First-principles data

Sr3SnO [P63/mmc]; HSE; theoretical band gap 0.66 eV
Na5WSbSe8 [P-4, no. 81]; r²SCAN+rVV10; net magnetic moment 0.00 μB/atom
magnesium platinum titanium oxide (Mg15PtTi16O48) [P1, no. 1]; r²SCAN; bulk modulus 172 GPa
GaSbO3 [Pnma, no. 62]; HSE06+D3; theoretical band gap 2.79 eV